According to r2SCAN, Ag<sub>5</sub>Pt<sub>6</sub> [C2/m, no. 12] has a Pt 5d electron count per atom (filled states) of 9.1, an E<sub>F</sub>-referenced center of mass of the occupied Pt 5d partial DOS of -2.86 eV, an Ag 4d electron count per atom (filled states) of 9.8 and an E<sub>F</sub>-referenced center of mass of the occupied Ag 4d partial DOS of -4.40 eV. At the r²SCAN+U level, CrCs<sub>2</sub>O<sub>4</sub>Rb [C2, no. 5] shows a Cs 5p electron count per atom (filled states) of 5.9, a DOS-weighted average of E − E<sub>VBM</sub> over occupied Cs 5p states of -9.42 eV, a Rb 4p electron count per atom (filled states) of 5.9, a DOS-weighted average of E − E<sub>VBM</sub> over occupied Rb 4p states of -12.32 eV, a Cr 3d electron count per atom (filled states) of 4.0 and a DOS-weighted average of E − E<sub>VBM</sub> over occupied Cr 3d states of -4.95 eV. At the r2SCAN level, RhSc<sub>4</sub>Zr [C2/m, no. 12] shows a Sc 3d electron count per atom (filled states) of 1.8, an E<sub>F</sub>-referenced center of mass of the occupied Sc 3d partial DOS of -1.32 eV, a Zr 4d electron count per atom (filled states) of 3.3, an E<sub>F</sub>-referenced center of mass of the occupied Zr 4d partial DOS of -0.97 eV, a Rh 4d electron count per atom (filled states) of 8.4 and an E<sub>F</sub>-referenced center of mass of the occupied Rh 4d partial DOS of -2.92 eV. At the r2SCAN level, AgGaSn [Cm, no. 8] shows an Ag 4d electron count per atom (filled states) of 9.8, an E<sub>F</sub>-referenced center of mass of the occupied Ag 4d partial DOS of -5.26 eV, a Ga 4s electron count per atom (filled states) of 1.3, an E<sub>F</sub>-referenced center of mass of the occupied Ga 4s partial DOS of -5.94 eV, a Ga 4p electron count per atom (filled states) of 2.1 and an E<sub>F</sub>-referenced center of mass of the occupied Ga 4p partial DOS of -4.05 eV. According to r2SCAN, Cl<sub>6</sub>OYb<sub>4</sub> [P6<sub>3</sub>mc, no. 186] has a Cl 3p electron count per atom (filled states) of 5.4 and a DOS-weighted average of E − E<sub>VBM</sub> over occupied Cl 3p states of -6.60 eV. At the r2SCAN level, Cu<sub>4</sub>Rh<sub>2</sub>Sr [I4/mmm, no. 139] shows a Rh 4d electron count per atom (filled states) of 8.5, an E<sub>F</sub>-referenced center of mass of the occupied Rh 4d partial DOS of -2.45 eV, a Cu 3d electron count per atom (filled states) of 9.8 and an E<sub>F</sub>-referenced center of mass of the occupied Cu 3d partial DOS of -2.77 eV. According to r2SCAN, Ca<sub>3</sub>Ga<sub>9</sub>Pd<sub>2</sub> [Immm, no. 71] has a Pd 4d electron count per atom (filled states) of 9.3, an E<sub>F</sub>-referenced center of mass of the occupied Pd 4d partial DOS of -3.37 eV, a Ga 4s electron count per atom (filled states) of 1.1, an E<sub>F</sub>-referenced center of mass of the occupied Ga 4s partial DOS of -6.68 eV, a Ga 4p electron count per atom (filled states) of 2.4 and an E<sub>F</sub>-referenced center of mass of the occupied Ga 4p partial DOS of -3.15 eV. According to r2SCAN, In<sub>2</sub>NbTi<sub>2</sub> [C2/m, no. 12] has an In 5p electron count per atom (filled states) of 2.3 and an E<sub>F</sub>-referenced center of mass of the occupied In 5p partial DOS of -2.80 eV. According to r²SCAN+U, FOV [P2/m, no. 10] has a V 3d electron count per atom (filled states) of 3.1, a DOS-weighted average of E − E<sub>VBM</sub> over occupied V 3d states of -2.99 eV, an O 2p electron count per atom (filled states) of 5.0, a DOS-weighted average of E − E<sub>VBM</sub> over occupied O 2p states of -4.62 eV, a F 2p electron count per atom (filled states) of 5.6 and a DOS-weighted average of E − E<sub>VBM</sub> over occupied F 2p states of -7.26 eV. According to r2SCAN, GaMgRh<sub>4</sub>Sc<sub>2</sub> [P4/mmm, no. 123] has a Ga 4p electron count per atom (filled states) of 2.3 and an E<sub>F</sub>-referenced center of mass of the occupied Ga 4p partial DOS of -3.36 eV. According to r2SCAN, Au<sub>3</sub>GeMg [P-1, no. 2] has an Au 5d electron count per atom (filled states) of 9.7, an E<sub>F</sub>-referenced center of mass of the occupied Au 5d partial DOS of -4.93 eV, a Ge 4s electron count per atom (filled states) of 1.8, an E<sub>F</sub>-referenced center of mass of the occupied Ge 4s partial DOS of -8.41 eV, a Ge 4p electron count per atom (filled states) of 3.1 and an E<sub>F</sub>-referenced center of mass of the occupied Ge 4p partial DOS of -4.18 eV. At the r2SCAN level, Ir<sub>5</sub>MgMo<sub>4</sub> [P4/mmm, no. 123] shows a Mo 4d electron count per atom (filled states) of 5.2, an E<sub>F</sub>-referenced center of mass of the occupied Mo 4d partial DOS of -3.02 eV, an Ir 5d electron count per atom (filled states) of 7.9 and an E<sub>F</sub>-referenced center of mass of the occupied Ir 5d partial DOS of -3.33 eV. At the r²SCAN+U level, Fe<sub>4</sub>MgNiO<sub>8</sub> [C2/m, no. 12] shows a Ni 3d electron count per atom (filled states) of 8.2, a DOS-weighted average of E − E<sub>VBM</sub> over occupied Ni 3d states of -2.83 eV, a Fe 3d electron count per atom (filled states) of 5.7, a DOS-weighted average of E − E<sub>VBM</sub> over occupied Fe 3d states of -6.01 eV, an O 2p electron count per atom (filled states) of 5.2 and a DOS-weighted average of E − E<sub>VBM</sub> over occupied O 2p states of -3.42 eV. At the r2SCAN level, Ba<sub>2</sub>CuIn<sub>7</sub> [P-4m2, no. 115] shows a Ba 5p electron count per atom (filled states) of 6.0, an E<sub>F</sub>-referenced center of mass of the occupied Ba 5p partial DOS of -14.00 eV, a Cu 3d electron count per atom (filled states) of 9.8, an E<sub>F</sub>-referenced center of mass of the occupied Cu 3d partial DOS of -2.49 eV, an In 5s electron count per atom (filled states) of 1.1 and an E<sub>F</sub>-referenced center of mass of the occupied In 5s partial DOS of -5.72 eV. According to r2SCAN, B<sub>2</sub>CLaRh<sub>2</sub> [I4/mmm, no. 139] has a La 5d electron count per atom (filled states) of 1.8, an E<sub>F</sub>-referenced center of mass of the occupied La 5d partial DOS of -3.14 eV, a La 4f electron count per atom (filled states) of 0.2, an E<sub>F</sub>-referenced center of mass of the occupied La 4f partial DOS of -1.87 eV, a Rh 4d electron count per atom (filled states) of 8.2 and an E<sub>F</sub>-referenced center of mass of the occupied Rh 4d partial DOS of -2.46 eV. According to r²SCAN+rVV10, Cl<sub>4</sub>CuGaP<sub>2</sub> [Ccce, no. 68] has a Cu 3d electron count per atom (filled states) of 9.7, a DOS-weighted average of E − E<sub>VBM</sub> over occupied Cu 3d states of -1.29 eV, a Ga 4s electron count per atom (filled states) of 0.9, a DOS-weighted average of E − E<sub>VBM</sub> over occupied Ga 4s states of -8.90 eV, a Ga 4p electron count per atom (filled states) of 1.5 and a P 3p electron count per atom (filled states) of 3.2. According to r2SCAN, Ca3Ga11 [Immm] has a Ga 4s electron count per atom (filled states) of 1.1, an E<sub>F</sub>-referenced center of mass of the occupied Ga 4s partial DOS of -6.34 eV, a Ga 4p electron count per atom (filled states) of 2.2 and an E<sub>F</sub>-referenced center of mass of the occupied Ga 4p partial DOS of -3.58 eV. At the r²SCAN+rVV10 level, Br<sub>5</sub>LiPbRb<sub>2</sub> [Cmc2<sub>1</sub>, no. 36] shows a Rb 4p electron count per atom (filled states) of 6.0, a DOS-weighted average of E − E<sub>VBM</sub> over occupied Rb 4p states of -9.16 eV, a Pb 6s electron count per atom (filled states) of 2.0, a DOS-weighted average of E − E<sub>VBM</sub> over occupied Pb 6s states of -6.33 eV, a Pb 6p electron count per atom (filled states) of 1.4 and a Br 4p electron count per atom (filled states) of 5.6. At the r2SCAN level, Ag<sub>8</sub>LaSe<sub>6</sub> [R-3, no. 148] shows an Ag 4d electron count per atom (filled states) of 9.8, an E<sub>F</sub>-referenced center of mass of the occupied Ag 4d partial DOS of -3.70 eV, a La 5d electron count per atom (filled states) of 1.9, a La 4f electron count per atom (filled states) of 0.2, an E<sub>F</sub>-referenced center of mass of the occupied La 4f partial DOS of -0.91 eV and a Se 4p electron count per atom (filled states) of 4.7. At the r2SCAN level, V2WRh5 [Pbam] shows a V 3d electron count per atom (filled states) of 3.8, an E<sub>F</sub>-referenced center of mass of the occupied V 3d partial DOS of -2.15 eV, a W 5d electron count per atom (filled states) of 4.8, an E<sub>F</sub>-referenced center of mass of the occupied W 5d partial DOS of -2.94 eV, a Rh 4d electron count per atom (filled states) of 8.2 and an E<sub>F</sub>-referenced center of mass of the occupied Rh 4d partial DOS of -3.21 eV. According to r²SCAN+rVV10, C<sub>13</sub>H<sub>8</sub>Cu<sub>2</sub>N<sub>3</sub>O<sub>4</sub> [Cc, no. 9] has a N 2p electron count per atom (filled states) of 3.5, a DOS-weighted average of E − E<sub>VBM</sub> over occupied N 2p states of -5.13 eV, a H 1s electron count per atom (filled states) of 0.7 and a DOS-weighted average of E − E<sub>VBM</sub> over occupied H 1s states of -6.61 eV. At the r2SCAN level, Ta3NbFe2 [P4/mmm] shows a Ta 5d electron count per atom (filled states) of 4.0, an E<sub>F</sub>-referenced center of mass of the occupied Ta 5d partial DOS of -2.44 eV, a Nb 4d electron count per atom (filled states) of 4.4, an E<sub>F</sub>-referenced center of mass of the occupied Nb 4d partial DOS of -2.07 eV, a Fe 3d electron count per atom (filled states) of 6.8 and an E<sub>F</sub>-referenced center of mass of the occupied Fe 3d partial DOS of -2.23 eV. At the r2SCAN level, YV2Ru2 [I4/mmm] shows an Y 4d electron count per atom (filled states) of 2.0, an E<sub>F</sub>-referenced center of mass of the occupied Y 4d partial DOS of -2.19 eV, a V 3d electron count per atom (filled states) of 3.8, an E<sub>F</sub>-referenced center of mass of the occupied V 3d partial DOS of -2.02 eV, a Ru 4d electron count per atom (filled states) of 7.4 and an E<sub>F</sub>-referenced center of mass of the occupied Ru 4d partial DOS of -2.80 eV. At the r²SCAN+rVV10 level, B<sub>9</sub>Cs<sub>4</sub>Se<sub>9</sub> [P-1, no. 2] shows a Cs 5p electron count per atom (filled states) of 6.0, a DOS-weighted average of E − E<sub>VBM</sub> over occupied Cs 5p states of -7.98 eV, a B 2p electron count per atom (filled states) of 2.4, a Se 4p electron count per atom (filled states) of 4.5 and a DOS-weighted average of E − E<sub>VBM</sub> over occupied Se 4p states of -2.19 eV.